Computed values

At the r²SCAN level, Ge2CSi5 (I-4) shows a volume of 17.6 Å³ per atom.
At the rVV10 level, BiRhI6 (C2, monoclinic) (remark: without LO-TO splitting) shows a top optical phonon of 188 cm⁻¹.
At the SCAN0 level, InAl4P3Bi2 (R3m, rhombohedral) shows a calculated smallest direct gap of 1.147 eV.
According to SG4, cubic zirconium carbide (uniaxial strain ε = -2% along [111]) has a lowest optical phonon at the zone centre (negative if imaginary) of 442.0 cm⁻¹.
At the GGA-PBEsol level, MgZr2Rh (P4mm, tetragonal) (at a pressure of 6 GPa) shows a volume of 18.1 Å³ per atom.
According to LDA, Ti5MoAl2C4 (P3m1, trigonal) has a density of states within about 0.4 eV of the Fermi level of 0.343 states/eV per atom.
At the r²SCAN level, Li2BiSbSe4 (P2/m, monoclinic) (at the lattice parameters of Li2BiSbS4) shows a lowest optical phonon at the zone centre (negative if imaginary) of 51.12 cm⁻¹.
At the r2SCAN+D3(BJ) level, In2SnSi3O11 (P1, triclinic) shows a lowest optical phonon at the zone centre (negative if imaginary) of 82.99 cm⁻¹.
At the GGA-PBEsol level, ScAlN2 (R-3m, rhombohedral) (+2.25% [1-100]/[11-20] shear strain) shows a calculated band gap of 0.67 eV.
At the WC level, Zn2Ge (Fm-3m) shows a lowest optical phonon at the zone centre (negative if imaginary) of 160.6 cm⁻¹.
At the GGA-PBEsol level, BaSn2Te3 (P-3m1) shows a hole mass (harmonic mean over directions) of 0.176 m_e, a shear modulus (Hill average) of 23.23 GPa, a Young's modulus (Hill average) of 58.64 GPa, an elastic constant C11 of 68.49 GPa and an elastic constant C12 of 17.80 GPa.
At the r²SCAN level, K4AuCl3 (Pm-3m, cubic) shows a hole mass (harmonic mean over directions) of 3.632 m_e.
According to PET-OMAD-S (machine-learned potential), Sc5YN6 (P-3m1, trigonal) (remark: without LO-TO splitting) has a top optical phonon of 649 cm⁻¹.
At the r²SCAN level, HfV2Mn (Immm, orthorhombic) shows a lattice constant a of 3.022 Å, a lattice constant b of 4.331 Å, a lattice constant c of 8.850 Å, a density of 9.614 g/cm³, a mean distance to the nearest neighbour of 2.552 Å and a mean distance from Hf to its 14 nearest neighbours of 2.844 Å.
According to LDA, La2AlGaO6 (R-3, rhombohedral) (remark: doubtful: it includes the strain energy of another functional's geometry) has an energy of formation of -3.39 eV per atom.
According to HSE06+D3(BJ), Ca3Sb2S4Te2 (R-3m, rhombohedral) (ε_biax = -1.5% in the (0001) plane) (remark: without LO-TO splitting) has a top optical phonon of 342 cm⁻¹.